1. Si2As4O9F2 (C2): DFT-PBE volume 18 Å³/atom